Calculated properties

1. Cr$_2$SiO$_5$ (space group I4$_1$/amd), compare: mixture: LDA LDA equilibrium volume 10.33 Å³/atom, LDA formation energy -2.501 eV atom⁻¹, highest LDA on-site magnetic moment 2.14 μB
2. Co$_2$GaAs (space group Pmm2), compare: mixture: LDA LDA equilibrium volume 13.06 Å³/atom, LDA formation energy -0.334 eV atom⁻¹